DFT (LDA) predicts that the Mg₂Hf₂Ti (110) surface (#139) (6.4 Å film) has a work function of 3.3 eV.
DFT-r2SCAN predicts that the IrAuSn₄ (101) surface (#123) (11.3 Å film) has a work function of 4.3 eV.
HISS+SOC predicts that a slab cut parallel to the (101̄0) plane of Pt₃GeBi₅ (about 11 Å thick (on the ordered crystal's own axes), with As for the outermost Bi) (remark: doubtful: this k-mesh is coarse for a metal) has a work function of 5.0 eV.
r²SCAN+SOC predicts that the (110) surface of TiIrZnGa (F-43m) (6.5 Å film) has a work function of 4.4 eV.
DFT-r2SCAN predicts that the HfZr₂Ag (110) surface (#123) (4.4 Å film) has a work function of 3.9 eV.
DFT (LDA) gives the BaIr₂In₅ (010) surface (#71) (11.8 Å film) a work function of 3.7 eV.
rVV10 predicts that a two-dimensional (2D) nanosheet of Cr₂PdTe₆ (#162) (1 layer) has a work function of 5.2 eV.
DFT-PBEsol gives a slab cut parallel to the (010) plane of TiCoNi₂Al₂ (about 12 Å thick (on the ordered crystal's own axes), with Ge for the outermost Al) a work function of 4.8 eV.
DFT-PBEsol gives the Mg₅VRh₆ (010) surface (#65) (12.9 Å film) a work function of 4.0 eV.
HSEsol gives the InSnBi (100) surface (#107) (7.2 Å film) a work function of 3.9 eV.
r²SCAN+SOC gives the HfPd₅In₄ (110) surface (#123) (4.7 Å film) a work function of 4.3 eV.
DFT (LDA) predicts that the ZrAu₂Al₂ (100) surface (#129) (8.1 Å film) has a work function of 4.7 eV.
DFT-PBEsol gives the FeCoAl₂ (110) surface (#225) (10.0 Å film) a work function of 4.9 eV.
WC gives the Pd₃Zn₂Al₂ (0001) surface (#166) (13.6 Å film) a work function of 3.8 eV.
TASK gives the (100) surface of La5Se4S (I4/mmm) (4.2 Å film) a work function of 1.3 eV.
DFT-PBEsol gives the (10-10) surface of TiNi3Zn2 (P-3m1) (7.1 Å film) a work function of 4.2 eV.